Simulation summary

crystal; space group; system; theory; remark; WF [eV]
TiPd; -; (100) film, about 11 Å thick, with Au for the outermost Pd; HSE06 hybrid DFT; -; 4.69
HfSi; -; film with its surfaces parallel to the (001) planes, about 8 Å thick; r2SCAN meta-GGA; -; 4.08
Pd₂BaGe (101̄0); #166; 12.6 Å film; r2SCAN meta-GGA; -; 3.26
BaPd2Sb2; P4/nmm; (100) surface, 9.4 Å film; optB86b-vdW; -; 3.91
Pd₃Pt₄Sb (100); #139; 9.9 Å film; r2SCAN meta-GGA; -; 5.10
In₂ZnBa₅; -; film with its surfaces parallel to the (010) planes, about 7 Å thick (on the ordered crystal's own axes), with La for the outermost Ba; r2SCAN meta-GGA; -; 2.48
L12 Al₃Ti (111); #221; 6.8 Å film; MS-PBEl; -; 4.39
Rh₃Mn₂Si (010); #65; 12.6 Å film; r2SCAN meta-GGA; -; 4.65
ZrSc₄Mg (101); #123; 12.4 Å film; DFT (PBEsol); -; 3.33
Al₂InSb₃ (010); #44; 6.7 Å film; DFT (PBEsol); -; 4.87
Ag₂AuPt (010); #12; 7.1 Å film; DFT-LDA; -; 4.88
Cu₂AgNi (100); #139; 3.7 Å film; HSE06 hybrid DFT; doubtful; 4.38
ordered Ta₀.₅Nb₀.₅C (001); #141; 8.9 Å film; r²SCAN+SOC; -; 3.55
Ta3Ni2; I4/mmm; (110) surface, 6.7 Å film; HSE06 hybrid DFT; -; 4.51
Pd6Ge2S; P-62m; (10-10) surface, 17.9 Å film; HSE06 hybrid DFT; -; 4.62
SnNbY (100); #129; 4.2 Å film; r²SCAN+rVV10; -; 3.45
ZrSc₂Mg₂; -; film with its surfaces parallel to the (001) planes, about 11 Å thick (on the ordered crystal's own axes), with Hg for the outermost Mg; MVS; -; 3.82
Au₅Pd₄Sc (001); #2; 18.2 Å film; WC; -; 4.94
orthorhombic perovskite ScSmO₃ (100); -; 8.6 Å film; DFT (PBEsol); -; 4.89
Ni₃Si₄ (010); #12; 7.2 Å film; AM05; -; 4.82
MoTa₅ (010); #65; 13.8 Å film; DFT (PBEsol); -; 4.87
TaHf₂Ge₆ (001); #21; 13.8 Å film; DFT (PBEsol); -; 3.89
Zr3TiN4; I4/mmm; (100) surface, 6.7 Å film; r2SCAN meta-GGA; -; 2.20
AuNi3Sn3; Cm; (010) surface, 4.0 Å film; EV93; -; 4.00